First-principles data

Ti2Rh3Zn (P-3m1, trigonal) by DFT-r2SCAN → volume-normalized absorption cross section of a small nanosphere in water (400–700 nm) 8.4 μm²/μm³, volume-normalized absorption cross section of a small nanosphere in water (700–1350 nm) 4.5 μm²/μm³
calcium ferrite (CaFe2O4) (Pmmn, orthorhombic) by r2SCAN+U → magnetic moment per atom 0.00 μB/atom
Na3Dy2YTe6 (C2/m, monoclinic) by r2SCAN+rVV10 → d_NN(Dy–Te) 3.08 Å, d_NN(Y–Te) 3.08 Å, d_NN(Na–Te) 3.20 Å
Y8Cu3Si3S21 (P2_1, monoclinic) by DFT-r2SCAN → d_NN(Si–S) 2.09 Å, d_NN(Cu–S) 2.16 Å, d_NN(Y–S) 2.71 Å
La8SnGe5 (I-4) by DFT-r2SCAN → cell volume per atom 30.4 Å3/atom
Ba3Zn2Sb2As2 (C2/m) by r2SCAN+rVV10 → magnitude of C_Q(Sb) 473 MHz, highest Sb NQR frequency 136 MHz, electric field gradient V_zz at As 5.96 ×10²¹ V/m², As-site field-gradient asymmetry parameter 0.93, magnitude of C_Q(As) 44.8 MHz, highest As NQR frequency 25.4 MHz
BiPuCl6 (R-3, rhombohedral) by r2SCAN+rVV10 → electron DOS effective mass 4.4 mₑ, N_c at room temperature 2.3e+20 cm⁻³, energy difference from the first conduction band to the next with the same spin 0.00 eV, separation between E_c↑ and E_c↓ 1.39 eV, density-of-states mass m_d* for holes 22 mₑ, 300 K effective density of valence-band states N_V 2.7e+21 cm⁻³
HoOs2Si2 (I4/mmm, tetragonal), Os-189 Moessbauer spectrometry by DFT-r2SCAN → Os isomer shift relative to a ¹⁸⁹Ir source 0.18 mm/s
Sm5Ge3C (P6_3/mcm, hexagonal) by DFT-r2SCAN → reflectance at 450 nm 42 %, reflectance at 550 nm 46 %, reflectance at 633 nm 42 %, reflectance at 650 nm 41 %
Zr2Be2Cd (Cmmm, orthorhombic) by DFT-r2SCAN → unscreened free-carrier plasma energy ħω_p 3.54 eV, minimum Drude plasma frequency over polarization directions 2.08 eV, lowest bulk plasmon energy 6.74 eV, solar absorptivity of the opaque material 44 %, visible transmittance T_vis at a film thickness of 10 nm 25 %, width of the energy range where the principal components of Re ε differ in sign 0.00 eV
Ba2AlF7 (C2/c, monoclinic) by r2SCAN shifted to the HSE06 gap → long-wavelength index of refraction 1.48, electronic dielectric constant 2.18, refractive index at 589 nm 1.48, birefringence Δn at long wavelengths 0.009, birefringence (λ = 589 nm) 0.009, V-number 98
WFe3 (P4/mmm) by DFT-r2SCAN → volume-normalized absorption cross section of a small nanosphere in water (400–700 nm) 11 μm²/μm³, volume-normalized absorption cross section of a small nanosphere in water (700–1350 nm) 4.3 μm²/μm³
Ag4SF (P-1, triclinic) by DFT-r2SCAN → Pugh's ratio B/G 5.17, longitudinal sound velocity 3.29 km s⁻¹, shear sound velocity 1.29 km s⁻¹, average elastic wave velocity v_m 1.46 km s⁻¹, Debye temp. 170 K, amorphous limit of the lattice thermal conductivity 0.49 W/m-K
HfV2Pd9 (I4/mmm, tetragonal) by DFT-r2SCAN → average Hf Bader charge 1.85 e, average V Bader charge 1.28 e, average Pd Bader charge -0.49 e
BaPtIn5 (P4/mmm, tetragonal) by DFT-r2SCAN → maximum ρλ over the transport axes 22.5 ×10⁻¹⁶ Ω m²
IrBiP (P2_1/c, monoclinic) by DFT-r2SCAN → bandgap pressure coefficient α_P 20.0 meV/GPa, calculated band gap volume deformation potential -2.83 eV, calculated direct-gap volume deformation potential a_V -2.56 eV, bulk modulus (K) 141 GPa